Simulation summary

monoclinic Zn2Cu4Y3 in C2/m, No. 12, (110) facet, film thickness 11.6 Å by BEEF-vdW (remark: doubtful: it includes the strain energy of another functional's geometry) -> surface energy 1.23 J/m^2
B2 RuV in Pm-3m, No. 221 by hybrid DFT (HSE06) -> density of states N(E) averaged over approximately E_F ± 0.4 eV 1.167 states/eV per atom
cubic ZnNiRuSc in F-43m, No. 216, La_Sc defect, 1 out of 8 by hybrid DFT (HSE06) -> density of states N(E) averaged over approximately E_F ± 0.4 eV 0.394 states/eV per atom
Na3Cu3P2Se2S6 in P1 by PBEsol+D3 -> m_e* 0.29 mₑ